1. Ge3C (P63mc, #186), (10-10) surface plane, 9.3-Å-thick slab: r2SCAN+rVV10 density of states within about 0.2 eV of the Fermi energy 0.302 states/eV per atom
2. Ag2Sc (I4/mmm, #139), (100) surface plane, 7.1-Å-thick slab: GGA-PBE density of states within about 0.2 eV of the Fermi energy 0.830 states/eV per atom
3. SrGaAl2As (P3m1): r²SCAN density of states within about 0.2 eV of the Fermi energy 0.192 states/eV per atom
4. B2 TiOs (Pm-3m), (110) surface, 8.7 Å film: GGA-PBEsol density of states within about 0.2 eV of the Fermi energy 0.702 states/eV per atom
5. TiSi (Cmmm, #65), (010) surface plane, 12.3-Å-thick slab: r²SCAN density of states within about 0.2 eV of the Fermi energy 0.636 states/eV per atom
6. NbSe2 (P63/mmc), sheet, 4 layers: LDA (VWN) density of states within about 0.2 eV of the Fermi energy 0.873 states/eV per atom
7. Ti2Ni (Fm-3m, #225), (111) surface plane, 13.5-Å-thick slab: GGA-PBE density of states within about 0.2 eV of the Fermi energy 1.752 states/eV per atom
8. PtNi (R-3m, #166), (11-20) surface plane, 9.4-Å-thick slab: GGA-PBE density of states within about 0.2 eV of the Fermi energy 1.529 states/eV per atom, spin polarisation of the electronic states near the Fermi level -66.26 %, largest local magnetic moment (spin contribution) 0.930 μB
9. TiZrSi2 (P21/m, #11), (100) surface plane, 5.1-Å-thick slab: r²SCAN density of states within about 0.2 eV of the Fermi energy 0.634 states/eV per atom
10. CuCoTi2Sb2 (R3m, #160), (11-20) surface plane, 6.3-Å-thick slab: GGA-PBEsol density of states within about 0.2 eV of the Fermi energy 0.770 states/eV per atom
11. CuTe (Fm-3m, #225), (110) surface plane, 5.7-Å-thick slab: r²SCAN density of states within about 0.2 eV of the Fermi energy 0.730 states/eV per atom
12. TiSSe (P3m1, #156): revPBE density of states within about 0.2 eV of the Fermi energy 0.240 states/eV per atom, Fermi velocity averaged over the Fermi surface 3.652 10⁵ m/s